Computed values

We ran DFT-HSE06 on the vacancy–Ca complex (v_Ga–Ca_Ga) in beta-gallium(III) oxide (C2/m, #12) (Ga sites: CN = 4 to O, d_avg = 1.84 Å, and CN = 6 to O, d_avg = 2.00 Å, M = 1 μB (q = +1), 2 μB (q = 0)) (remark: the same atoms are lower as another defect; the spin is unsure; may be a broken-symmetry spin state; the carrier's state changes on the way, so the curve is extrapolated; from an extrapolated curve; such barriers missed their lab check, and real ones can be far lower) and found that its classical electron capture barrier at charge +1 from the configuration coordinate diagram is 0.74 eV.
When the reaction Mo(C6H6)2* → Mo(cyclo[CCHCHCHCHCH])(C6H6)* + H* on Mo(321) precovered with 10.8 O per nm² (lateral cell area: 1.67 nm²) is calculated with rev-vdW-DF2 (remark: this method missed its lab check on clean surfaces' barriers; the clean surface was searched harder than the layer; it binds differently on the clean surface), the change in apparent activation energy relative to the clean surface, both measured from the gas phase is 4.21 eV.